Simulation summary

a-InGaZnO (In:Ga:Zn = 1:3:2), Ga atom (bonded to 5 O; 3.74 Å from the defect) at an O vacancy (charge +2; the missing O was bonded to 3 Ga; nearest metals Ga at 1.9 Å, Ga at 1.9 Å, Ga at 2.4 Å, Zn at 2.7 Å and Zn at 3.1 Å) / LAK on r²SCAN geometries (remark: such values missed their lab check; a learned potential made the glass) / ⁷¹Ga quadrupolar coupling constant C_Q 12.9 MHz
3C-SiC (F-43m) with Sb on 0.926% of the C sites (4.5×10²⁰ cm⁻³), periodic array of neutral dopants, at the undoped r2SCAN lattice, no spin-orbit coupling / LAK on r²SCAN geometries (remark: not checked against measurements) / n/ND 1
pristine Cu(111), reaction Ru(tmm)(CO)3 → Ru(tmm)(CO)2* + CO* (Ru(tmm)(CO)3 = tricarbonyl(trimethylenemethane)ruthenium) at a full inhibitor layer of iodoethane (bound by EtI → C2H5* + I*; 2.7 per nm²), less one molecule per cell,, 1.48 nm² surface unit cell, gas-phase pressure of 10 Pa / transition-state theory on rev-vdW-DF2//r²SCAN+rVV10 (remark: not checked against measurements; the inhibitors move aside, over an unknown barrier; with estimated vibrations) / Arrhenius parameter Ea for the rate constant from the adsorbed state at 250 °C 0.45 eV / common logarithm of the forward reaction rate coefficient (per second, from the adsorbed state) at 250 °C 8.7 / lg(k_rev/s⁻¹), T = 250 °C 7.9 / log10 of the gross forward rate per site in s⁻¹ at 250 °C, not corrected for the reverse reaction 0.3
MoOBr adsorbed on Si-terminated hexagonal MoSi2(10-11) / rev-vdW-DF2 / molybdenum–oxygen bond length in the adsorbate 2.09 Å
aluminum antimonide [F4̄3m], antiphase domain boundary on (110), in-plane biaxial strain of +2% (positive = tensile) / DFT (r2SCAN) (remark: not checked against measurements) / fault energy per unit area 412 mJ/m²
NiAl [Pm-3m], slip by [001] on (110), under 2% compressive biaxial strain in the plane / DFT (r2SCAN) (remark: not checked against measurements) / γus (normal relaxation only) 1412 mJ/m² / fractional slip displacement at the energy maximum, relaxed only along the plane normal 0.5 / maximum restoring stress, relaxation along the plane normal only 16.80 GPa
Ru(CH3CH)Cp(CO)2 adsorbed on Ru(10-15) / rev-vdW-DF2 (remark: some starts fell apart, so it may be short-lived) / carbon–hydrogen bond length in the adsorbate 1.16 Å / largest C-O bond length inside the adsorbate 1.29 Å
a-InGaZnO (In:Ga:Zn = 5:1:6), In atom (with a share of the trapped electrons; neighbours O at 2.14, 2.27, 2.34 and 2.42 Å; nearest metal Zn at 2.84 Å; 1.57 Å from the defect) at an O vacancy holding one H (charge -1; as H on metal; the missing O was bonded to 2 In and 2 Zn; nearest metals In at 1.6 Å, In at 1.9 Å, In at 2.5 Å, Zn at 2.5 Å and Zn at 2.8 Å) / DFT (r2SCAN) (remark: such values missed their lab check, which had only other elements; a learned potential made the glass; it may ionize in a larger cell; metals trap two of the electrons, and in HSE06 such forms are almost never as stable as charge +1; includes a lasting rearrangement of the glass) / ¹¹⁵In NQCC (C_Q) -218 MHz / quadrupole asymmetry parameter η 0.72